formula	system	theory	isotropic ¹⁴N hfcc [MHz]	axial part b of the ¹⁴N hyperfine interaction (A∥ = a_iso + 2b) [MHz]	¹⁴N NQCC [MHz]	spin-up minus spin-down electron count in the atom's Voronoi cell [electrons]
aluminum nitride (AlN)	substitutional Au on the Al site (Au_Al), charge +2, spin 1, about C3v symmetry, nucleus: N with 4 Al at 1.87 to 1.90 Å, 2.91 Å from the atom with the most spin, mean of 6 alike	PBEsol on HSE06 geometries	0.91	1.23	0.15	0.046